Computed values

Within transition-state theory on r2SCAN+rVV10, methoxo(methyl)bis(methylcyclopentadienyl)hafnium adsorbed on a full inhibitor layer of acetic acid (bound by AcOH + OH* → C2H3O2* + H2O; 3.4 per nm²) on amorphous SiO₂ film surface with an areal OH density of 4.1/nm² (1.45 nm² surface unit cell, gas-phase pressure of 10 Pa) (remark: not checked against measurements; one patch of a glass that a learned potential made; the slab has a lower form; with estimated vibrations) is found to have a log10 of the equilibrium fractional coverage by the intact molecule at 250 °C, ignoring reactions of -7.4. Within transition-state theory on optB88-vdW//r2SCAN+rVV10, tetrakis(dimethylamido)hafnium adsorbed on a full inhibitor layer of methanethiol (bound by MeSH → CH3S* + ½ H2; 6.3 per nm²), less one molecule per cell, on bare Ru(0001) (1.57 nm² cell, gas at 10 Pa) (remark: not checked against measurements; the inhibitors move aside, over an unknown barrier; with estimated vibrations) is found to have a log10 of the equilibrium fractional coverage by the intact molecule at 250 °C, ignoring reactions of -13.4. MoCl5 adsorbed on a full inhibitor layer of 1,3-dimethylimidazol-2-ylidene (bound by IMe → C5H7N2* + ½ H2; 3.4 per nm²), less one molecule per cell, on clean W(110) surface (1.48 nm² surface unit cell, gas-phase pressure of 10 Pa) was studied in transition-state theory on r2SCAN+rVV10 (remark: not checked against measurements; with estimated vibrations), where its log10 of the equilibrium fractional coverage by the intact molecule at 400 °C, ignoring reactions equals 0.0. HfCl4 adsorbed on a full inhibitor layer of trichloro(propyl)silane (bound by Si(nPr)Cl3 + H* → SiC3H7Cl2* + HCl; 2.6 per nm²), less one molecule per cell, on amorphous Si₃N₄ with 4.3 NH₂ and 4.3 NH per 100 Å² of surface (1.16 nm² surface unit cell, gas-phase pressure of 10 Pa) was studied in transition-state theory on rev-vdW-DF2//r2SCAN+rVV10 (remark: not checked against measurements; one patch of a glass that a learned potential made; the slab has a lower form; with estimated vibrations), where its log10 of the equilibrium fractional coverage by the intact molecule at 250 °C, ignoring reactions equals -10.5. Within transition-state theory on optB88-vdW//r2SCAN+rVV10, trimethylaluminium adsorbed on TiN(111) covered by a complete O layer continuing the N sublattice, with H on one third of the O atoms (0.93 nm² surface unit cell, gas-phase pressure of 10 Pa) (remark: not checked against measurements) is found to have a log10 of the equilibrium fractional coverage by the intact molecule at 250 °C, ignoring reactions of -0.5. MoO2Cl2 adsorbed on a full inhibitor layer of phenol (bound by phenol + OH* → C6H5O* + H2O; 3.6 per nm²), less one molecule per cell, on amorphous Al₂O₃ film surface with an areal OH density of 7.2/nm² (1.11 nm² surface unit cell, gas-phase pressure of 10 Pa) was studied in transition-state theory on HSE06-D3(BJ)//r2SCAN+rVV10 (remark: not checked against measurements; one patch of a glass that a learned potential made; the slab has a lower form; with estimated vibrations), where its log10 of the equilibrium fractional coverage by the intact molecule at 400 °C, ignoring reactions equals -5.3.